Computed values

bixbyite In2O3 in Ia-3, vacancy of In next to a vacancy of O, charge -1, on the In site with 6 O at 2.13 to 2.23 Å by DFT-r2SCAN → Bader effective charge of an individual In atom at a distance of 4.1 Å from the defect center 1.93 e, Bader effective charge of an individual In atom at a distance of 4.2 Å from the defect center 1.94 e